Crystal & System & Functional & Monodomain lattice parameter a [Å] & Single-domain lattice constant c [Å] \\
\hline
w-Al$_{0.917}$Gd$_{0.083}$N with a 180° domain wall on (11$\bar{2}$0) & armchair inversion domain boundary, single random configuration of 240 sites & r2SCAN+rVV10 & 3.163 & 5.050 \\